4H-SiC (P63mc), Cl–vacancy defect pair (Cl_C–v_C), 4H polytype, charge +2, spin 1/2, on the quasi-cubic site of C and the quasi-cubic site of C, about C1 symmetry, nucleus: C with 4 Si at 1.87 to 1.89 Å, 1.87 Å from the atom with the most spin, mean of 2 alike by r2SCAN on HSE06 geometries (remark: in a test radical the isotropic part was over 25% off the all-electron value) → isotropic ¹³C hyperfine coupling constant 31.1 MHz, b(¹³C) (where A∥ = a + 2b) 5.37 MHz